Calculated properties

DFT-PBEsol predicts that K2S3 in No. 36 (+2.4% uniaxial strain along [100]) has a largest K–ligand distance in the first coordination shell of 3.571 Å and an average Poisson strain of -0.696 %.
DFT-r2SCAN gives ClK2N2 in No. 12 (+2.25% uniaxial strain along [100]) a largest K–ligand distance in the first coordination shell of 3.145 Å and an average Poisson strain of -0.671 %.
DFT-PBEsol predicts that KNaTa2O6 in Amm2 (+1.5% biaxial strain in the (001) plane) has a largest K–ligand distance in the first coordination shell of 2.858 Å and an out-of-plane strain ε⊥ for the (001) orientation of -1.049 %.
DFT-HSE06 gives As2K2Sn in No. 72 (-1.6% uniaxial strain along [010]) a largest K–ligand distance in the first coordination shell of 4.144 Å and an average Poisson strain of 0.523 %.